DFT results

formula; case; theory; remark; result
amorphous SiO2 surface with OH at an areal density of 4.1 nm⁻²; "C atom (in a molecule with no bond to the surface; bonded to 3 H and C) of intact adsorbed BuPO3H2, coverage 0.69 per nm²"; r²SCAN ΔSCF on r²SCAN+rVV10 geometries; "not checked against measurements; one small patch, and a learned potential made the glass; the surface is metastable, as it has a lower form"; "core-level C 1s binding-energy shift (relative to C bonded to 3 H and C in gaseous BuPO3H2) -0.85 eV; initial-state part of the C 1s shift (relative to C bonded to 3 H and C in gaseous BuPO3H2) -0.09 eV; final-state (screening) part of the C 1s shift (relative to C bonded to 3 H and C in gaseous BuPO3H2) -0.76 eV"
bare Ru(0001); "C atom (in CH3In; bonded to 3 H and In) of reacted InMe3 (split into CH3In (on Ru) and 2 × CH3 (on Ru)), coverage 0.99 per nm²"; RPBE ΔSCF on r²SCAN+rVV10 geometries; "not checked against measurements; other products may be lower; the hole is probably overscreened in this small cell; a charge-transfer final state, so the main line may lie higher"; work-function-corrected C 1s BE shift (adsorbate-free surface Φ added) relative to C coordinated to 3 H and one In in trimethylindium (TMI) vapor -0.66 eV
hydroxyl-covered monoclinic HfO2(-111) with OH densities of 2.3 nm⁻² (terminal) and 2.3 nm⁻² (bridging); "C atom (bonded to H, 2 C and Zr; one of 5 alike) of intact adsorbed ZrCp(NMe2)3, coverage 0.76 per nm²"; r²SCAN ΔSCF on r²SCAN+rVV10 geometries; not checked against measurements; "core-level C 1s binding-energy shift (relative to C bonded to H, 2 C and Zr in gaseous ZrCp(NMe2)3) 0.17 eV; initial-state part of the C 1s shift (relative to C bonded to H, 2 C and Zr in gaseous ZrCp(NMe2)3) 0.99 eV; final-state (screening) part of the C 1s shift (relative to C bonded to H, 2 C and Zr in gaseous ZrCp(NMe2)3) -0.82 eV"